Calculated properties

Interstitial O paired with a Lu vacancy (O_{i}–V_{Lu}) in cubic Al2Lu [Fd-3m] was studied in r2SCAN meta-GGA (remark: not checked against measurements), where its defect formation energy relative to the lowest-energy O site at the Al-rich limit where a native defect becomes spontaneous equals 0.47 eV, its defect formation energy relative to the lowest-energy O site at the Lu-rich limit where a native defect becomes spontaneous equals 2.79 eV and its ΔEf relative to the most stable O site (midpoint chemical potentials) equals 1.63 eV.
Within RPBE, interstitial O (O_{i}) in tetragonal Pt2Si [I4/mmm] (remark: not checked against measurements) is found to have a defect formation energy relative to the lowest-energy O site at the Pt-rich limit where a native defect becomes spontaneous of 0.40 eV.